First-principles data

r2SCAN gives ZrTiMo2Ge2 (Pmn2_1, no. 31) a mean distance from Ti to its 15 nearest neighbours of 3.082 Å.

PBEsol gives VIr2Te3Se3 (Cm) a formation energy of -0.34 eV per atom.

vdW-DF2 gives the (101) surface of Li4SSe (P4/mmm) (16.7 Å film) (remark: doubtful: it includes the strain energy of another functional's geometry) a surface energy of 0.36 J/m².

PBEsol predicts that neutral Fe on the Ga site in Mn3Fe3Ga2 (Pmmm, no. 47) (supercell of 32 atoms) (remark: doubtful) has a density of states within about 0.4 eV of the Fermi level of 0.931 states/eV per atom, a spin polarisation near the Fermi level of 9.08 %, a net spin moment of the cell of 41.48 μB and a largest spin moment on one atom of 2.176 μB.

PET-OMat-S (machine-learned potential) gives a neutral Ta vacancy in ScTaRuIr (F-43m, no. 216) (relative to the pure elements, supercell of 32 atoms) a formation energy of 1.07 eV.

HSE06 predicts that Ca2ZnCdAs2 (P2/m) has a volume of 24.6 Å³ per atom.

HISS+SOC gives a (001) film of Mg2Zr2Zn (about 10 Å thick, orientation given in the ordered crystal's axes, with indium in place of the outermost magnesium) a density of states within about 0.2 eV of the Fermi level of 0.813 states/eV per atom.

DD-RSH-CAM gives Sr incorporated on the In sublattice (site 2 of 2) in cubic In2O3 (1/16 substitution) a net spin moment of the cell of 1 μB.

SCAN+rVV10 gives Ir incorporated on the Pt sublattice in PtNiCu2Al6 (Cm, no. 8) (1/4 substitution) a density of states within about 0.4 eV of the Fermi level of 0.215 states/eV per atom.

PBEsol gives the (100) surface of RbSrCl3 (Pnma) (7.9 Å film) a surface energy of 0.26 J/m².

r2SCAN+rVV10 predicts that the (110) surface of Zr5Ru4Ni (P4/mmm) (9.1 Å film) has a work function of 4.27 eV.

HISS predicts that the (100) surface plane of Hg2ZnO3 (Cmc2_1, no. 36) (15.8 Å thick film) has a computed band gap of 1.42 eV.